First-principles data

## monoclinic HfO2 in P21/c, Sc on Hf's site next to Ti on Hf's site, charge 0, spin 1/2, about C1 symmetry, nucleus: Sc with 7 O at 2.12 to 2.32 Å, part of the defect, 2.19 Å from the atom with the most spin
DD-PBE0 on HSE06 geometries results
remark: not checked against measurements; a lower, rearranged state exists
⁴⁵Sc quadrupolar coupling constant CQ: 15.0 MHz